According to r2SCAN+rVV10//rev-vdW-DF2, the reaction HCOOH* → CHOH* + O* on Ru(0001) precovered with 2.9 PF3 per nm² (1.02 nm² cell) (remark: the same calculation in rev-vdW-DF2 missed its lab check on clean surfaces' barriers; any barrier to entering the layer is left out) has a transition-state energy relative to the gas-phase reactant of -0.36 eV.